{"formula": "Mo₄AlGeC₂", "sg": "P6̄m2", "xc": "PET-MAD-S 1.6 (machine-learned potential)", "remark": "without LO-TO splitting", "highest phonon wavenumber at q = 0 (without LO–TO splitting) [cm^-1]": 581}
{"formula": "wurtzite BeO", "xc": "r2SCAN", "remark": "without LO-TO splitting", "highest phonon wavenumber at q = 0 (without LO–TO splitting) [cm^-1]": 890, "experiment": "highest zone-centre phonon = 1097 cm⁻¹ (bromellite, Raman)"}
{"formula": "MgPt₆Pd", "sg": "Fm3̄m", "xc": "EAM (force field)", "remark": "without LO-TO splitting", "highest phonon wavenumber at q = 0 (without LO–TO splitting) [cm^-1]": 406}
{"formula": "TiSnPtSe₆", "sg": "P312", "case": "at p = 6 GPa", "xc": "optB88-vdW", "remark": "without LO-TO splitting", "highest phonon wavenumber at q = 0 (without LO–TO splitting) [cm^-1]": 237}
{"formula": "CdZrSeO₆", "sg": "P312", "case": "fixed CdTiSeO₆ cell", "xc": "PBEsol", "remark": "without LO-TO splitting", "highest phonon wavenumber at q = 0 (without LO–TO splitting) [cm^-1]": 723}
{"formula": "AgTaO₃", "sg": "C2/m", "case": "-1.6% biaxial strain parallel to (010)", "xc": "r2SCAN", "remark": "without LO-TO splitting", "highest phonon wavenumber at q = 0 (without LO–TO splitting) [cm^-1]": 938}
{"formula": "Ca₂CdO₃", "sg": "P3̄m1", "xc": "LDA", "remark": "without LO-TO splitting", "highest phonon wavenumber at q = 0 (without LO–TO splitting) [cm^-1]": 506}
{"formula": "rhombohedral double perovskite Ba₂BiSbO₆", "case": "ε_biax = +2% in the (0001) plane, all other strains zero", "xc": "r2SCAN", "remark": "without LO-TO splitting", "highest phonon wavenumber at q = 0 (without LO–TO splitting) [cm^-1]": 644}
{"formula": "BaSr₂ZnTe₄", "sg": "P2/m", "xc": "r2SCAN", "remark": "without LO-TO splitting", "highest phonon wavenumber at q = 0 (without LO–TO splitting) [cm^-1]": 162}
{"formula": "Sc₄Sb₂AsTe", "sg": "Cmmm", "xc": "PBEsol", "remark": "without LO-TO splitting", "highest phonon wavenumber at q = 0 (without LO–TO splitting) [cm^-1]": 254}
{"formula": "Na₂HOCl", "sg": "P4mm", "xc": "optB88-vdW", "remark": "without LO-TO splitting", "highest phonon wavenumber at q = 0 (without LO–TO splitting) [cm^-1]": 3517}
{"formula": "ordered GaP₀.₂As₀.₈", "sg": "I4̄m2", "case": "+1.6% biaxial strain parallel to (001)", "xc": "GFN1-xTB (tight binding)", "remark": "without LO-TO splitting", "highest phonon wavenumber at q = 0 (without LO–TO splitting) [cm^-1]": 304}